compound & symmetry & system & method & remark & result \\
\hline
CoPSe & P2$_{1}$/c, monoclinic & (100) slab, thickness t = 16.6 Å & HSE06 & - & calculated bandgap energy 0.93 eV \\
AuIrTi & C2/m, monoclinic & (100) slab, thickness t = 8.7 Å & GGA-PBEsol & - & surface formation energy 2.16 J/m² \\
Mn5Fe2 & C2/c & (001) surface, 15.6 Å film & MEAM (force field) & - & surface formation energy 1.83 J/m² \\
ordered Ca$_{0.5}$Sr$_{0.5}$Cd & R3m, rhombohedral & - & SOGGA11 & doubtful & near-Fermi-level density of states (DOS, window half-width ≈ 0.4 eV) 0.777 states/eV per atom \\
rhombohedral CuLaO$_{3}$ & - & $\mathrm{Y_{La}}$ center, site fraction 1/8 & GGA-PBEsol & - & energy of substitution 0.35 eV \\
1T-NiLi$_{2}$O$_{2}$ & - & (0001) slab, thickness t = 4.9 Å & GGA-PBEsol & - & largest atomic spin magnetic moment 1.506 μ_B \\
AuMn$_{2}$C & R$\bar{3}$m, rhombohedral & - & HSE06 & - & near-Fermi-level density of states (DOS, window half-width ≈ 0.4 eV) 0.269 states/eV per atom; spin polarisation near the Fermi level 6.30 %; largest atomic spin magnetic moment 3.555 μ_B \\
MgSe2 & C2/m & (100) surface, 9.2 Å film & MS0 & - & electron affinity (EA) 4.89 eV \\
Al$_{2}$Rh$_{3}$Fe & P4/mmm, tetragonal & - & r²SCAN & - & E$_{f}$ -0.86 eV atom⁻¹ \\
KAgOsCl6 & P1 & - & r²SCAN & - & M$_{tot}$ per cell 6 μ_B; largest atomic spin magnetic moment 1.301 μ_B \\
InZnScY & F$\bar{4}$3m, cubic & $\mathrm{Y_{Zn}}^{×}$ center, pure-element reservoirs, 32-atom supercell & GGA-PBEsol & - & formation enthalpy 1.19 eV \\
ScLiF$_{4}$ & I4$_{1}$/a, tetragonal & (001) slab, thickness t = 7.5 Å & HSE06 & - & ionization potential (IP) 10.80 eV \\